Computed values

rev-vdW-DF2 gives the reaction Ni(dmap)2* → Ni(dmap)* + dmap* on Al-terminated NiAl(100) (dmap: 1-dimethylamino-2-propoxide) (remark: this method puts whole depositions too far uphill; a bond is so stretched that an adsorbate may be little more than its pieces) a reaction energy relative to isolated adsorbed species, without coadsorbate interactions of -0.78 eV.
r2SCAN+rVV10//rev-vdW-DF2 predicts that the overall reaction 5 TiCl4(g) + 13 SiH3CH3(g) → Ti5Si3(s) + 10 SiCl2(g) + 13 H2(g) + 13 CH4(g) (remark: this method missed its lab check, putting depositions too far uphill) has a ΔE_elec of reaction of 15.53 eV, a Δ_rG at 200 °C, p_i = 1 bar for every gas of 4.99 eV, a Δ_rG at 300 °C, p_i = 1 bar for every gas of 2.87 eV and a Δ_rG at 400 °C, p_i = 1 bar for every gas of 0.74 eV.
LDA on rescaled PBEsol geometries gives the (30-34) surface of Co (P63/mmc) (unreconstructed, terrace ending in a close pair of planes, vicinal to (10-11), lowest-energy edge termination in PBEsol, whose least coordinated atom is Co with 7 neighbours) (remark: not checked against measurements) a work function of 5.11 eV. In the lab, Co (hcp, P63/mmc) shows a work function of 5 eV.
r²SCAN predicts that an O atom (bonded to 4 In; 3.49 Å from the defect) at an O vacancy with one H 2.8 Å away (charge -1; as H on metal; the missing O was bonded to 3 In and 1 Ga; the metals nearest to the vacant site are Ga at 1.4 Å, In at 2.0 Å, In at 2.5 Å, In at 3.6 Å and Ga at 3.9 Å) in amorphous In-Ga-Zn-O (In:Ga:Zn = 3:1:1) (remark: such values missed their lab check; a learned potential made the glass; metals trap two of the electrons, and in HSE06 such forms are almost never as stable as charge +1) has a nuclear quadrupole coupling constant C_Q of ¹⁷O of -3.08 MHz and an EFG asymmetry parameter η of 0.28.
HSE gives interstitial oxygen near the interface of SiO2 on Si3N4 (5.8 Å into amorphous SiO2 from interface 1, bonded to 1 O + 1 Si at charge 0 and to 2 Si at charge -2) (remark: one site in one model; the defect moves or rebonds away from this site; its depth differs with its charge; this method missed its lab check) an ε(0/-2) − E_VBM, a-Si3N4 of 0.39 eV, a depth of the (0/-2) defect level below the conduction band edge of amorphous Si3N4 of 4.05 eV, an ε(0/-2) − E_VBM, a-SiO2 of 2.78 eV and a depth of the (0/-2) defect level below the conduction band edge of amorphous SiO2 of 4.69 eV.
r2SCAN ΔSCF on r2SCAN+rVV10 geometries gives an N atom (bonded to 2 H, and to 2 W of the surface) of intact adsorbed NH2 on bare W(110) surface (0.88 nm⁻² coverage) (remark: not checked against measurements; at best metastable, as a reacted form is lower) a XPS chemical shift of N 1s vs. N bonded to 3 H in NH3(g) (adsorbate-free surface work function added) of -2.42 eV, a N 1s binding-energy shift excluding final-state relaxation, with the pre-adsorption surface work function added (reference: N bonded to 3 H in gas-phase NH3) of 1.92 eV and a final-state (FS) term of the N 1s CLS (ref. N bound to 3 H in NH3 gas, adsorbate-free surface WF added) of -4.34 eV.
HSE06 on r2SCAN geometries gives an O atom (bonded to 3 In; 3.52 Å from the defect) at interstitial H (charge -1; as H on metal; nearest metals In at 1.8 Å, Zn at 2.1 Å, Ga at 2.7 Å, Zn at 3.1 Å and Ga at 3.5 Å) in amorphous In-Ga-Zn-O (In:Ga:Zn = 3:2:1) (remark: such values missed their lab check; a learned potential made the glass; usually not the lowest form at this charge) a nuclear quadrupole coupling constant C_Q of ¹⁷O of 6.50 MHz.
PW6B95-D3(BJ)//ωB97X-D3(BJ) predicts that the product adduct Sc(N(CH3)2)2(CH3O)···HN(CH3)2 of the gas-phase protolysis of Sc(N(CH3)2)3 by CH3OH (2S+1 = 1) (remark: not checked against measurements) has an enthalpy relative to the separated reactants at 298 K of -197.4 kJ/mol.
r2SCAN ΔSCF on HSE06 geometries gives an Al atom (bonded to 3 N at 1.86 Å; 2.1 Å from the defect's centre; 0.9 Å into the Al0.25Ga0.75N from the interface at the N face (000-1) of GaN) at an N vacancy (charge +1; 1.6 Å into the Al0.25Ga0.75N from the interface at the N face (000-1) of GaN) in a stack of commensurately strained Al0.25Ga0.75N on (0001) GaN (remark: atoms' shifts narrowly missed their lab check; one small model of the interface; the alloy is an ordered stand-in; the frozen core made Al's shifts 12% off in test molecules) an Al 2p chemical shift relative to the same atom in the absence of the defect of 0.74 eV.
GGA-PBEsol predicts that a vacant As site neighboring a Se-on-As substitution in ZB GaAs (lowest-energy state along the hop path) (remark: a rival form or path lies close; the same calculation in r2SCAN missed its lab check) has a lowest diagonal component of the elastic dipole tensor in its principal axes, for charge state -2 and a Fermi level at the valence band edge (positive if it swells the crystal) of -13.3 eV, a P_2 (principal elastic dipole components ordered P_1 ≤ P_2 ≤ P_3, positive = expansive), q = -2, E_F = E_VBM of -1.8 eV and a maximum principal elastic dipole, charge -2, E_F − E_VBM = 0 (positive for expansion) of -0.2 eV.
detailed balance with unit sticking on RPBE//rev-vdW-DF2 predicts that SiBrI3 surface species on a Mo5Si3(110) slab with silicon termination (remark: the same calculation in rev-vdW-DF2 missed its lab check on binding energies) has a log10 k_des(200 °C) in s⁻¹ of 11.3, a log10 k_des(300 °C) in s⁻¹ of 12.4 and a log10 k_des(400 °C) in s⁻¹ of 13.1.
GGA-PBEsol predicts that the band of the Si-N stretch of NH2 bonded to Si (mixed with the motion of the slab's own bonds; 4 modes per cell) at the reacting site before the step N-H* + HfCl4 → N-HfCl3* + HCl on amorphous Si3N4 with surface NH2 (4.3 nm⁻²) and NH (4.3 nm⁻²) (1.2 nm² surface cell) (remark: one small patch, and a learned potential made the glass) has an average interatomic distance in the bonds that stretch of 1.741 Å.